DFT results

We ran vdW-DF2 on Hf(NMe2)4 adsorbed on bare tetragonal W2N(001), of the β-Mo2N type (molecularly adsorbed at 0.68 per nm²) (remark: the surface is metastable, as it has a lower form) and found that its d_min(N_ads-W_surf) is 2.27 Å.